Computed values

Compound & Symmetry & Case & Functional & Remark & Result \\
\hline
Ga₃P₂Sb & P3m1 & - & SevenNet-0 (machine-learned potential) & - & C44 18.56 GPa; Poisson's ratio from the Hill-averaged bulk and shear moduli 0.331; theoretical Vickers hardness (H_v, empirical model) 3.359 GPa; aggregate compressional wave velocity V_P 4.340 km s⁻¹; v_t (polycrystal) 2.183 km s⁻¹; θ_D from elastic constants 255.2 K \\
Ca₃Ru₂O₇ & I4/mmm & - & MACE-MPA-0 (machine-learned potential) & - & C44 54.63 GPa \\
Ba3In2O5F2 & I4/mmm & - & PET-OMAD-S (machine-learned potential) & - & C44 30.39 GPa; Poisson's ratio from the Hill-averaged bulk and shear moduli 0.326; aggregate compressional wave velocity V_P 4.706 km s⁻¹; v_t (polycrystal) 2.392 km s⁻¹; θ_D from elastic constants 313.1 K \\
Ta₂VP₃ & P6̄ & - & PET-OMat-S (machine-learned potential) & - & C44 62.36 GPa \\
TiWCo2 & P4/mmm & - & PET-OMat-S (machine-learned potential) & - & C44 78.57 GPa; Poisson's ratio from the Hill-averaged bulk and shear moduli 0.379; aggregate compressional wave velocity V_P 5.086 km s⁻¹; v_t (polycrystal) 2.248 km s⁻¹; θ_D from elastic constants 320.7 K \\
Ti4S7Se & R3m & on the lattice of Ge4S7Se & GGA-PBE & doubtful & C44 20.87 GPa; Poisson's ratio from the Hill-averaged bulk and shear moduli 0.274; aggregate compressional wave velocity V_P 4.462 km s⁻¹; v_t (polycrystal) 2.489 km s⁻¹; θ_D from elastic constants 300.8 K \\
VSi & Fm-3m & - & r²SCAN & - & C44 0.59 GPa; Poisson's ratio from the Hill-averaged bulk and shear moduli 0.414 \\
K3CuCr2O8 & P-3m1 & - & PET-OMat-S+D3(BJ) (machine-learned potential) & - & C44 15.34 GPa; Poisson's ratio from the Hill-averaged bulk and shear moduli 0.305; aggregate compressional wave velocity V_P 4.845 km s⁻¹; v_t (polycrystal) 2.565 km s⁻¹; θ_D from elastic constants 349.0 K \\
SnSi₄CGe₄ & R3m & - & PET-OMat-S (machine-learned potential) & - & C44 37.78 GPa; Poisson's ratio from the Hill-averaged bulk and shear moduli 0.282; theoretical Vickers hardness (H_v, empirical model) 5.443 GPa; aggregate compressional wave velocity V_P 5.281 km s⁻¹; v_t (polycrystal) 2.910 km s⁻¹; θ_D from elastic constants 351.0 K \\
MoWCrN₃ & P3m1 & - & MACE-MPA-0 (machine-learned potential) & - & C44 150.6 GPa; Poisson's ratio from the Hill-averaged bulk and shear moduli 0.309; aggregate compressional wave velocity V_P 7.470 km s⁻¹; v_t (polycrystal) 3.930 km s⁻¹; θ_D from elastic constants 616.6 K \\
BiRuFe₂O₆ & R3 & - & MACE-MPA-0 (machine-learned potential) & - & C44 33.60 GPa \\
Ba8As4OH2 & I4/mmm & - & MACE-MPA-0 (machine-learned potential) & - & C44 12.03 GPa; Poisson's ratio from the Hill-averaged bulk and shear moduli 0.293; aggregate compressional wave velocity V_P 3.383 km s⁻¹; v_t (polycrystal) 1.829 km s⁻¹; θ_D from elastic constants 191.7 K \\
BaLaAlO4 & I4mm & - & SevenNet-l3i5 (machine-learned potential) & doubtful: it relaxed to a cell whose proportions differ from the given one's by over 8% & C44 69.24 GPa; Poisson's ratio from the Hill-averaged bulk and shear moduli 0.265; aggregate compressional wave velocity V_P 5.643 km s⁻¹; v_t (polycrystal) 3.190 km s⁻¹; θ_D from elastic constants 435.7 K \\
Al5P2As2Sb & R3m & - & SevenNet-0 (machine-learned potential) & - & C44 26.85 GPa; Poisson's ratio from the Hill-averaged bulk and shear moduli 0.306; theoretical Vickers hardness (H_v, empirical model) 4.741 GPa; aggregate compressional wave velocity V_P 5.816 km s⁻¹; v_t (polycrystal) 3.073 km s⁻¹; θ_D from elastic constants 357.6 K \\
HgZn₂S₂Se & P3m1 & - & Stillinger-Weber (force field) & - & C44 29.54 GPa \\
TaCoAl₂ & P4/mmm & - & PET-OMat-S (machine-learned potential) & - & C44 103.7 GPa; Poisson's ratio from the Hill-averaged bulk and shear moduli 0.287; aggregate compressional wave velocity V_P 5.567 km s⁻¹; v_t (polycrystal) 3.044 km s⁻¹; θ_D from elastic constants 414.7 K \\